Calculated properties

## C15H13BrCl2N2O3 (P-1)
r²SCAN+rVV10 results
hole eff. mass (2° from a): 7.3 m0

## TaFrB2O6 (Pmn21, no. 31)
r²SCAN results
mh* along c: 1.8 m0
hole effective mass along a: 2.8 m0
b-axis hole effective mass: 4.7 m0

## Mg4CaS5 (C2/m, no. 12)
r²SCAN results
mh* (9° from c): 0.85 m0
hole effective mass at 9° from the a* axis: 1.3 m0
b-axis hole effective mass: 1.5 m0

## CuLa3SiS7 (P63, no. 173)
r²SCAN results
valence-band hole effective mass within the ab plane: 2.8 m0
mh* along c: 9.5 m0

## Eu3B2S6 (C2/c, no. 15)
r²SCAN results
hole effective mass at 16° from the a* axis: 29 m0

## Sr2GaAsSe5 (Cmc21)
r²SCAN+rVV10 results
hole effective mass along a: 0.31 m0
mh* along c: 0.42 m0
b-axis hole effective mass: 14 m0

## RbGeBrF2 (P21/m)
r²SCAN+rVV10 results
hole effective mass along a: 0.75 m0
b-axis hole effective mass: 5.7 m0
hole effective mass mh* normal to the (001) plane: 49 m0

## PuPaMgO6 (P-31c, no. 163)
r²SCAN results
valence-band hole effective mass within the ab plane: 5.0 m0
mh* along c: 3.8 m0

## AuFeBr3Cl (P1, no. 1)
r²SCAN+U+rVV10 results
effective mass of holes in a direction inclined at 5° to [111]: 0.43 m0
effective mass of holes in a direction inclined at 10° to [1−10]: 2.7 m0
effective mass of holes in a direction inclined at 8° to [11−1]: 3.9 m0

## Co2LaRaO5 (C2/m, no. 12)
r²SCAN+U results
effective mass of holes in a direction inclined at 6° to [101]: 2.7 m0
effective mass of holes in a direction inclined at 7° to [10−1]: 12 m0
b-axis hole effective mass: 18 m0

## Na3Y(PO4)2 (C2/m)
r²SCAN results
b-axis hole effective mass: 2.2 m0
mh* along c: 4.1 m0

## PdK2O2 (Immm, no. 71)
r²SCAN results
hole effective mass along a: 1.0 m0
b-axis hole effective mass: 3.8 m0

## V2O5 (Pnma, no. 62)
r²SCAN+rVV10 results
hole effective mass along a: 3.3 m0
b-axis hole effective mass: 4.3 m0
mh* along c: 7.7 m0

## C10H16Br2N2O2S (P-1, no. 2)
r²SCAN+rVV10 results
effective mass of holes in a direction inclined at 14° to [1−10]: 25 m0
effective mass of holes in a direction inclined at 10° to [110]: 43 m0

## PbRbIO6 (P6322, no. 182)
r²SCAN results
valence-band hole effective mass within the ab plane: 7.7 m0
mh* along c: 8.8 m0

## hexagonal K3Sb
r²SCAN+rVV10 results
valence-band hole effective mass within the ab plane: 6.0 m0
mh* along c: 2.7 m0

## MnRbCsBr4 (P21/m, no. 11)
r²SCAN+U+rVV10 results
b-axis hole effective mass: 0.47 m0
hole effective mass along a: 14 m0

## BaTmFe4O7 (P21)
r²SCAN+U results
b-axis hole effective mass: 17 m0
hole eff. mass (12° from a): 44 m0

## AlNaAs2O7 (P21/c, no. 14)
r²SCAN results
mh* along c: 2.6 m0
b-axis hole effective mass: 6.6 m0

## HfCr2Na2S6 (C2/m, no. 12)
r²SCAN results
hole effective mass along a: 0.58 m0
b-axis hole effective mass: 2.5 m0
hole effective mass mh* normal to the (001) plane: 44 m0

## Pa2N3Cl (C2/m, no. 12)
r²SCAN+rVV10 results
b-axis hole effective mass: 2.1 m0
hole effective mass at 13 degrees from the direction perpendicular to the ab plane: 3.5 m0
hole eff. mass (13° from a): 5.2 m0

## AuK6H2F3 (C2/m, no. 12)
r²SCAN results
b-axis hole effective mass: 2.1 m0
effective mass of holes in a direction inclined at 22° to [101]: 2.8 m0

## WCoPb2O6 (C2/m, no. 12)
r²SCAN+U results
b-axis hole effective mass: 2.1 m0
mh* (11° from c): 2.5 m0
hole effective mass at 11° from the a* axis: 4.2 m0

## Ag3As11 (Cm, no. 8)
r²SCAN+rVV10 results
mh* (8° from c): 0.25 m0
hole effective mass at 8° from the a* axis: 0.61 m0
b-axis hole effective mass: 1.0 m0

## RbTl2TaF8 (P2/m)
r²SCAN results
b-axis hole effective mass: 1.1 m0
hole effective mass at 4° from the a* axis: 5.6 m0
mh* (4° from c): 23 m0

## Be2Li2O3 (C2/c, no. 15)
r²SCAN results
hole effective mass at 2 degrees from the direction perpendicular to the ab plane: 1.9 m0
b-axis hole effective mass: 6.8 m0
hole eff. mass (2° from a): 8.8 m0

## In2MgBa2As4 (C2/m, no. 12)
r²SCAN+rVV10 results
mh* (2° from c): 0.20 m0
b-axis hole effective mass: 3.6 m0
hole effective mass at 2° from the a* axis: 6.6 m0

## TaRb2OCl5 (I4mm, no. 107)
r²SCAN+rVV10 results
valence-band hole effective mass within the ab plane: 3.8 m0
mh* along c: 1.4 m0

## Li2PbMnF6 (R3)
r²SCAN+U results
valence-band hole effective mass within the ab plane: 33 m0
mh* along c: 47 m0

## TlNaS2O7 (P-1, no. 2)
r²SCAN results
hole eff. mass (23° from a): 4.4 m0
effective mass of holes in a direction inclined at 16° to [110]: 6.4 m0
hole effective mass at 10 degrees from the direction perpendicular to the ab plane: 8.8 m0

## C7H15NO10Zn (P-1, no. 2)
r²SCAN+rVV10 results
effective mass of holes in a direction inclined at 4° to [110]: 7.5 m0
hole effective mass at 13 degrees from the direction perpendicular to the ab plane: 23 m0

## BeRbP (C2/m, no. 12)
r²SCAN+rVV10 results
b-axis hole effective mass: 0.18 m0
mh* along c: 28 m0